First-principles data

With HSE06-D3//r²SCAN+rVV10, we obtain for HfI4 adsorbed on bare monoclinic HfO2(-111) (coverage 0.76 per nm², intact) (remark: not checked against measurements) a binding energy to the surface (negative if bound) of -4.55 eV. Calculations on RuCl₄ on CH₃/Ru(0001) at a precoverage of 5.9 CH₃/nm² (1.02 nm² cell) with optB88-vdW//rev-vdW-DF2 (remark: the same calculation in rev-vdW-DF2 missed its lab check on clean surfaces) yield a ΔE_ads (negative for stable adsorption) of -4.41 eV. Calculations on SiHCl₃ adsorbed at the a-Al₂O₃ surface with an F density of 7.2 per nm² (coverage 0.90 per nm², intact) with rev-vdW-DF2//r²SCAN+rVV10 (remark: not checked against measurements; one small patch, and a learned potential made the glass; the surface is metastable, as it has a lower form; at best metastable, as a reacted form is lower in r2SCAN+rVV10) yield a binding energy to the surface (negative if bound) of -0.61 eV. With r²SCAN+rVV10, we obtain for EtOH adsorbed on α-cristobalite SiO2(101) with 4.9 Cl per nm² (coverage 0.61 per nm², intact) (remark: not checked against measurements) a binding energy to the surface (negative if bound) of -0.47 eV. Calculations on CH₄ on GaAs(100)-(2×2) whose top layer is As dimers, each capped by one H (coverage 0.78 per nm², intact) with ωB97M-V//r²SCAN+rVV10 (remark: not checked against measurements) yield a binding energy to the surface (negative if bound) of -0.20 eV. Calculations on Rh(EtCp)(chd) adsorbed on Rh(111) precovered with 7.6 O per nm² (1.57 nm² cell, chd: 1,3-cyclohexadiene) with RPBE//rev-vdW-DF2 (remark: the same calculation in rev-vdW-DF2 missed its lab check on clean surfaces; the layer rearranges into a lower form than its reference; includes a transfer of charge that depends on the cell, and is probably overstated; the layer has a lower arrangement that the search missed; the search may have missed a lower arrangement of the layer) yield a ΔE_ads (negative for stable adsorption) of -0.02 eV. Calculations on SrO-terminated tetragonal SrTiO₃(001), hydroxylated with 3.3 two-Sr-bridging OH and 3.3 lattice OH per nm², with ZrCl₄ adsorbed (coverage 0.83 per nm², intact) with RPBE-D3//r²SCAN+rVV10 (remark: not checked against measurements; the real surface's reconstruction is left out; the surface is metastable, as it has a lower form; a bond of the surface opens) yield a binding energy to the surface (negative if bound) of -3.31 eV. Calculations on NH₃ on C₆H₆/Mo(321) at a precoverage of 1.2 C₆H₆/nm² (1.67 nm² cell) with r²SCAN+rVV10//rev-vdW-DF2 (remark: the same calculation in rev-vdW-DF2 missed its lab check on clean surfaces) yield a ΔE_ads (negative for stable adsorption) of -1.16 eV.